RPA@r2SCAN gives the magnesium cadmium hafnium nitride MgCd₂Hf₃N₆ (P31m) a ΔE_mix vs. P3m1 MgHfN₂ and P3m1 CdHfN₂ of 2.511 meV atom⁻¹.